orthorhombic NiScGaO4 (Imma, No. 74); r²SCAN+U; elastic constant C44 96.6 GPa; elastic constant C55 92.4 GPa; elastic constant C66 71.7 GPa
monoclinic BaCuFeF7 (Cc, No. 9); r²SCAN+U; elastic constant C11 120 GPa; elastic constant C12 40.9 GPa; elastic constant C13 47.8 GPa; elastic constant C22 105 GPa; elastic constant C23 56.1 GPa; elastic constant C33 82.1 GPa
orthorhombic TiRhAu (Imm2, No. 44); r2SCAN; elastic constant C44 85.9 GPa; elastic constant C55 67.0 GPa; elastic constant C66 105 GPa
Nb3VMn8 (P1); r2SCAN; elastic constant C24 8.2 GPa; elastic constant C25 10.4 GPa; elastic constant C26 -0.1 GPa; elastic constant C34 1.1 GPa; elastic constant C35 -2.0 GPa; elastic constant C36 0.3 GPa
Co2SbAs (Pmmn); r2SCAN; elastic constant C11 208 GPa; elastic constant C12 78.4 GPa; elastic constant C13 77.6 GPa; elastic constant C22 246 GPa; elastic constant C23 80.2 GPa; elastic constant C33 207 GPa
orthorhombic MgCuP (Pnma, No. 62); r2SCAN; elastic constant C11 197 GPa; elastic constant C12 41.6 GPa; elastic constant C13 55.7 GPa; elastic constant C22 192 GPa; elastic constant C23 73.2 GPa; elastic constant C33 181 GPa
Mg2Cu2Ga (Immm); r2SCAN; elastic constant C44 25.7 GPa; elastic constant C55 30.2 GPa; elastic constant C66 67.2 GPa
orthorhombic AgCrSnS4 (Imma, No. 74); r2SCAN; elastic constant C11 115 GPa; elastic constant C12 46.4 GPa; elastic constant C13 60.3 GPa; elastic constant C22 139 GPa; elastic constant C23 68.4 GPa; elastic constant C33 108 GPa
orthorhombic Sc2CO (Pmmn, No. 59); r2SCAN; elastic constant C44 140 GPa; elastic constant C55 103 GPa; elastic constant C66 148 GPa
monoclinic Ba3Sr7Ga4 (C2/m, No. 12); r2SCAN; elastic constant C44 11.0 GPa; elastic constant C55 4.4 GPa; elastic constant C66 8.8 GPa; elastic constant C15 -4.2 GPa; elastic constant C25 2.2 GPa; elastic constant C35 -1.0 GPa
triclinic C13H21NaO4 (P1, No. 1); r²SCAN+rVV10; elastic constant C11 25.3 GPa; elastic constant C12 7.0 GPa; elastic constant C13 4.9 GPa; elastic constant C22 18.9 GPa; elastic constant C23 8.7 GPa; elastic constant C33 21.5 GPa
Ba2WO5 (Pnma); r2SCAN; elastic constant C11 136 GPa; elastic constant C12 44.9 GPa; elastic constant C13 59.3 GPa; elastic constant C22 183 GPa; elastic constant C23 64.4 GPa; elastic constant C33 163 GPa